{"formula": "β-PbF₂(111) slab", "case": "ligand transfer F* + SiHCl(CH3)2 → Cl* + SiHF(CH3)2, which hands Cl to a top Pb atom (originally bonded to 7 F), surface area of 1.35 nm² per cell", "xc": "HSE06-D3(BJ)//r²SCAN+rVV10", "remark": "not checked against measurements", "energy of the most strongly bound state found relative to the separated reactants [eV]": -1.26}
{"formula": "N₂H₄* dissociation to NH₂NH* and H* on Rh(211) with 1.7 preadsorbed methylcyclopentadienyl groups per nm²", "case": "in-plane cell area 1.78 nm²", "xc": "harmonic transition-state theory on RPBE//rev-vdW-DF2", "remark": "the layer has a lower arrangement that the search missed; any barrier to entering the layer is left out", "common logarithm of the reaction probability per surface collision from the gas phase at 300 °C, layer blocking not included": -3.0}
{"formula": "Ge(100)-(2×1) passivated with one H per dimer atom, in which 4.7 H/nm² have been swapped for Cl", "case": "reaction H(surface) + 1/2 Cl2(g) → Cl(surface) + 1/2 H2(g), surface area of 1.28 nm² per cell", "xc": "RPBE//r²SCAN+rVV10", "remark": "r2SCAN+rVV10 missed its lab check on metals", "mean reaction energy between zero coverage and this coverage [eV]": -1.38}
{"formula": "diamond cubic Si", "sg": "Fd-3m", "case": "Au on Si's site next to interstitial vanadium (V, which isn't a vacancy), charge +2, spin 1, about C2v symmetry, nucleus: Au with 4 Si at 2.42 to 2.48 Å and 1 V at 2.75 Å, part of the defect, 2.75 Å from the atom with the most spin", "xc": "DD-PBE0 on HSE06 geometries", "Voronoi spin population of the atom [electrons]": -0.077}
{"formula": "Si2CN4", "sg": "Aea2", "case": "Cr on C's site", "xc": "r2SCAN", "Bader charge of the Cr atom in charge state +2 [e]": 1.82, "Bader charge of the Cr atom in charge state +1 [e]": 1.75, "Bader charge of the Cr atom in charge state 0 [e]": 1.58, "Bader charge of the Cr atom in charge state -2 [e]": 1.53, "Bader charge of the Cr atom in charge state -3 [e]": 1.62}
{"formula": "decomposition of surface-bound O₃ to surface-bound O₂ and O on Ru(0001) already carrying 9.8 O adatoms per nm²", "case": "in-plane cell area 1.02 nm²", "xc": "harmonic transition-state theory on r²SCAN+rVV10//rev-vdW-DF2", "remark": "the same calculation in rev-vdW-DF2 missed its lab check on clean surfaces' barriers; any barrier to entering the layer is left out; no saddle was found on the path", "common logarithm of the reaction probability per surface collision from the gas phase at 300 °C, layer blocking not included": 0.0}
{"formula": "beta-silicon nitride", "case": "Si-site Nb (NbSi), charge -1, spin 1, about Cs symmetry, nucleus: Si with 4 N at 1.67 to 1.76 Å, 3.02 Å from the atom with the most spin, mean of 2 alike", "xc": "DD-PBE0 on HSE06 geometries", "remark": "the isotropic part lacks core polarization", "Fermi-contact hyperfine coupling a for silicon-29 [MHz]": -10.4, "b(²⁹Si) (A∥ = a + 2b) [MHz]": 0.50}
{"formula": "protolytic elimination of HCl from RuCl₂(CO)₃ + N₂H₄ to form Ru(NH₂NH)Cl(CO)₃ in the gas phase", "xc": "PW6B95-D3(BJ)//ωB97X-D3(BJ)", "remark": "the same calculation in ωB97M-V missed its lab check on transition metals' reaction enthalpies", "enthalpy change of the reaction at 298 K [kJ mol⁻¹]": -41.4}
{"formula": "monoclinic hafnia", "sg": "P2₁/c", "case": "complex formed by Hf-site Ti and an O interstitial (Ti_Hf–Oᵢ), charge -1, spin 1/2, about C1 symmetry, nucleus: O with 1 O at 2.03 Å and 3 Hf at 2.08 to 2.22 Å, 2.03 Å from the atom with the most spin", "xc": "r²SCAN on HSE06 geometries", "remark": "this charge is never the stable one; in a test radical the isotropic part was over 25% off the all-electron value", "a_iso(¹⁷O) [MHz]": -69.9, "anisotropic part b of the ¹⁷O hyperfine interaction (A∥ = a_iso + 2b) [MHz]": -64.7}
{"formula": "charge-compensated Ba-doped tetragonal Hf₀.₅Zr₀.₅O₂ (P42/nmc) with Ba on 6.25% of cation sites and vacancies on 3.12% of O sites", "case": "in-plane lattice fixed to the polar phase's (111) plane at +2% biaxial strain, most stable orientation of this phase, one Hf₁₅Zr₁₅Ba₂O₆₂ special quasirandom structure", "xc": "HSE06 on r²SCAN+rVV10 geometries", "remark": "the same calculation in r2SCAN+rVV10 missed its lab check; the polar phase is strongly distorted; the tetragonal cell is distorted, and is tetragonal only on average", "relative energy (polar Pca2_1 film = 0) [meV per formula unit]": 7.0}
{"formula": "GaAs (gallium(III) arsenide)", "case": "Ga-site Na (NaGa), total magnetic moment 0 μB for q = 0 and 1 μB for q = -1", "xc": "HSE06", "remark": "the spin is unsure; may be a broken-symmetry spin state; from an extrapolated curve; such values missed their lab check", "Franck–Condon energy E_FC in final charge state 0, from the ground-state geometry of initial charge state -1 [eV]": 0.19, "Huang-Rhys parameter for charge state 0, from the relaxed geometry of charge state -1": 20}
{"formula": "substitutional Ru on the Al site of the Σ9(221)[11̄0] symmetric tilt grain boundary in CsCl-type NiAl", "case": "solute coverage 4.06 atoms/nm²", "xc": "LAK + Landauer transport", "remark": "the same calculation in r2SCAN missed its lab check on pure metals' clean boundaries; a lower structure may exist; may not be converged", "added area-specific resistance vs. the undoped boundary [fΩ m²]": 0.38, "resistance-area product [fΩ m²]": 1.56, "mean electron reflection probability [%]": 62.3, "Landauer conductance per unit area [×10¹⁵ S/m²]": 0.3988}
{"formula": "tungsten on the hafnium site near the interface of a-HfO₂ on a-SiO₂", "case": "at a depth of 0.3 Å in amorphous HfO₂ from interface 2, 7-fold coordinated by O", "xc": "TASK", "remark": "one site in one model; the glass itself may hold the carrier; includes a wider rearrangement of the stack; not converged with the cell's size; the same calculation in HSE06 missed its lab check", "ε(-3/-4) − E_VBM, a-HfO₂ [eV]": 4.96}
{"formula": "TaC", "sg": "Fm-3m", "case": "Ar trapped at a vacancy of C", "xc": "PBEsol on rescaled r²SCAN geometries", "remark": "not checked against measurements; the small cell strains the interstitial, raising its energy", "log10 of the vacancy-to-host-atom ratio at which half of the argon is trapped at 100 °C": -64.8, "log10 of the vacancy-to-host-atom ratio at which half of the argon is trapped at 400 °C": -35.6, "log10 of the vacancy-to-host-atom ratio at which half of the argon is trapped at 800 °C": -22.0}
{"formula": "clean α-Al₂O₃(11̄02) surface", "case": "ordered monolayer of the thiol C18H38S (R-SH → RS* + H*, R = octadecyl, H* on a surface anion)", "xc": "BEEF-vdW on rev-vdW-DF2 geometries", "remark": "not checked against measurements; a small difference, which magnifies errors", "reaction energy ΔE_r per molecule inserted into the monolayer (from 2.74 to 4.11 molecules/nm², negative if downhill) [eV]": -2.0}
{"formula": "hexagonal NbN (niobium mononitride)", "sg": "P6̄m2", "case": "Rh in solid solution, chemical potentials bounded by the elemental phases or spontaneous vacancy formation, competing compounds not considered", "xc": "RPBE on r²SCAN geometries", "remark": "the same calculation in r2SCAN missed its lab check", "equilibrium activation energy for diffusion by the Nb vacancy mechanism, relative to its most stable site (Nb-rich limit) [eV]": 5.00, "equilibrium activation energy Q for diffusion via Nb vacancies in the N-rich limit, measured from its lowest-energy site [eV]": 3.09}